tetragonal MnFe<sub>2</sub>PtN in P4/mmm, 1s core orbital of nitrogen, reference: TiN, in space group 225 by r²SCAN => binding energy below the Fermi energy 397.42 eV, core-level binding energy shift 0.25 eV, core-level binding energy shift due to initial-state effects 0.33 eV, BE shift due to core-hole screening -0.09 eV
tetragonal Ag<sub>6</sub>TaNbS<sub>8</sub> in P-4m2, at a temperature of 300 K by r2SCAN+rVV10 => cubic anharmonic force as a percentage of the harmonic force at classical thermal displacements 20, percentage contribution of four-phonon processes to the scattering of heat-carrying phonons 39, percent of lattice heat conduction due to interband phonon tunneling 7
baddeleyite-type hafnium dioxide, electrons as charge carriers by r2SCAN + SOC => Seebeck coefficient at 900 K and a carrier concentration of 1e+18 cm⁻³ -739 μV/K, Seebeck coefficient at 900 K and a carrier concentration of 1e+19 cm⁻³ -540 μV/K, Seebeck coefficient at 900 K and a carrier concentration of 1e+20 cm⁻³ -344 μV/K, Seebeck coefficient at 900 K and a carrier concentration of 1e+21 cm⁻³ -164 μV/K
tetragonal Cs<sub>2</sub>PdCl<sub>4</sub> (cesium tetrachloropalladate(II)) in P4/mmm by HSE06 => ε<sub>∞</sub> 2.55, real part of the refractive index 1.60, birefringence 0.110, sub-bandgap reflectance 0.053, α<sub>el</sub> 20.5 Å³ per formula unit; vs experiment: Cs2PdCl4 (phase not stated): refractive index 1.56 (at 589 nm, along c)
rock-salt LaS in Fm-3m by r²SCAN => free-carrier plasma frequency 5.8 eV, v<sub>F</sub>,rms 0.74 ×10⁶ m/s, N(E<sub>F</sub>) for both spins 0.61 per eV per atom, electron–phonon coupling constant λ 0.41, electron-phonon coupling parameter for transport 0.50, phonon energy ħω where cumulative λ<sub>tr</sub>(ω) reaches λ<sub>tr</sub>/2 12 meV
tetragonal Ag<sub>5</sub>(PO<sub>4</sub>)Te in P4/nmm, electrons as charge carriers by r2SCAN + SOC (remark: The undoped crystal's own electrons and holes change the coefficient by 10 μV/K or more up to 10¹⁸ per cm³ at 900 K, and the second set's often at heavier doping and lower temperature too. Those values hang on the gap, and on giving electrons and holes the same relaxation time. r2SCAN usually makes a gap too narrow. HSE06 gives these bands a gap of 1.37 eV) => Seebeck coefficient at 300 K and a carrier concentration of 1e+18 cm⁻³ -335 μV/K, Seebeck coefficient at 300 K and a carrier concentration of 1e+19 cm⁻³ -156 μV/K, Seebeck coefficient at 300 K and a carrier concentration of 1e+20 cm⁻³ -48 μV/K
orthorhombic Bi<sub>2</sub>GeO<sub>5</sub> in Pnma by HSE06 => ε<sub>∞</sub> 4.53, real part of the refractive index 2.13, birefringence 0.178, sub-bandgap reflectance 0.130, α<sub>el</sub> 15.5 Å³ per formula unit
cubic InAl<sub>3</sub>P<sub>4</sub> in P-43m by r²SCAN => ν of the strongest IR band 426 1/cm, intensity of the strongest infrared line 3276 km/mol, ΣI_IR 3876 km/mol, max. polar LO freq. 474 1/cm